Simulation summary

crystal & method & remark & thermodynamic threshold (T = 0 K) [eV] \\
\hline
dissociative ionization of gaseous InH$_2$(PH$_3$) to InH$_2$⁺ + PH$_3$ + 2e⁻ by electron impact & PBE0-D3(BJ)//ωB97X-D3(BJ) & not checked against measurements & 7.09 \\
gas-phase DEA reaction BOCl$_2$ + e⁻ → BCl$_2$ + O⁻ & PBE0-D3(BJ)//ωB97X-D3(BJ) & not checked against measurements & 4.40 \\
the gas-phase dissociative electron attachment e⁻ + benzotriazole → C6H4N3⁻ (SMILES c1ccc2c(c1)[N]N=N2) + H & CCSD(T)//ωB97X-D3(BJ) & not checked against measurements & 0.87 \\
the gas-phase dissociative ionization e⁻ + Sn(SH)2 → Sn(SH)⁺ + SH + 2 e⁻ & B2GP-PLYP-D3(BJ)//ωB97X-D3(BJ) & not checked against measurements & 10.09 \\
ionizing collision of an electron with a free Si(GeH$_3$)Cl$_3$ molecule producing Si(GeH$_3$)Cl$_2$ + Cl⁺ + 2e & B2GP-PLYP-D3(BJ)//ωB97X-D3(BJ) & not checked against measurements & 17.42 \\
dipolar dissociation (DD) channel e⁻ + SiH$_3$(CF$_3$) → [CF$_3$]⁻ + [SiH$_3$]⁺ + e⁻ (gas phase) & r²SCAN-D4//ωB97X-D3(BJ) & not checked against measurements & 10.14 \\
gas-phase dissociative ionization e⁻ + SiMe3(OEt) → SiMe2(OEt) + CH3⁺ + 2 e⁻ & B2GP-PLYP-D3(BJ)//ωB97X-D3(BJ) & not checked against measurements & 13.66 \\
gas-phase dissociative electron attachment e⁻ + Se(NH2)(OiPr) → Se(OiPr) + NH2⁻ & B2GP-PLYP-D3(BJ)//ωB97X-D3(BJ) & not checked against measurements & 1.84 \\